First-principles data

hexagonal La$_{2}$O$_{3}$, Sn-for-La substitution (SnLa), charge 0, spin 1/2, about C3v symmetry, nucleus: La with 7 O at 2.35 to 2.78 Å, 6.43 Å from the atom with the most spin; r²SCAN on HSE06 geometries (remark: this charge is never the stable one; the isotropic part lacks core polarization); isotropic part of the ¹³⁹La hyperfine tensor: 9.37 MHz; ¹³⁹La dipolar hyperfine term A$_{dip}$ (A∥ = A$_{iso}$ + 2A_dip): 0.31 MHz